crystal & symmetry & theory & remark & magnetic moment per atom [μ_B/atom] \\
\hline
orthorhombic InY & Cmcm & r2SCAN & the magnetic order is undecided & 0.10 \\
monoclinic Au$_4$InLi & C2/m & r2SCAN & - & 0.00 \\
cubic OsRhSc$_2$ & Fm$\bar{3}$m & r2SCAN & - & 0.00 \\
Sc4SeS5 & C2/m & r2SCAN & - & 0.00 \\
Hf$_2$NSn MAX phase & P6$_3$/mmc & LDA & - & 0.00 \\
Tl2GeSe3 & P-1 & r²SCAN+rVV10 & - & 0.00 \\
cubic Mg$_3$MnNi$_2$ & Fd$\bar{3}$m & r2SCAN & the magnetic order is undecided & 0.65 \\
Zr5NiSn3 & P63/mcm & r2SCAN & - & 0.00 \\